First-principles data

Re diffusion in Ir (bulk) / PBEsol (remark: the same calculation in r2SCAN missed its lab check; not relaxed in its magnetic state) / Em(Re_Ir–V_Ir): 3.60 eV